W3P (I-42m): theory against experiment

Lattice constant a: calculated: GGA-PBEsol 9.783 Å; r²SCAN 9.823 Å | experiment: 9.858 Å (α-V3S type)
Lattice constant c: calculated: GGA-PBEsol 4.816 Å; r²SCAN 4.822 Å | experiment: 4.8 Å (α-V3S type)